{"formula": "TaNbFe2Co2Ga2", "sg": "P-4m2", "xc": "GGA-PBEsol", "energy of mixing ΔE_mix (reference states: NbFeCoGa and TaFeCoGa, both in space group F-43m) [meV/atom]": -0.092}